When Tl$_{4}$Sc$_{3}$NpTe$_{8}$ (space group #166) is calculated with r2SCAN+rVV10, the electron mass (in the ab plane) is 0.68 m_e and the electron mass (along c) is 29 m_e.
We ran r2SCAN shifted to the HSE06 gap on BaMoO4 (space group P21/m) and found that its refractive index at long wavelengths is 1.92, its electronic permittivity is 3.69, its refractive index at 589 nm is 1.96, its birefringence at long wavelengths is 0.077, its birefringence at 589 nm is 0.084 and its Abbe number is 34.
When Pd$_{5}$Pt$_{2}$Ag$_{2}$ (space group #2) is calculated with r²SCAN, the energy of formation is -0.03 eV per atom.
When ZrCoRhSi$_{2}$ (space group #119) is calculated with r²SCAN, the states at the Fermi level is 0.37 per eV per atom.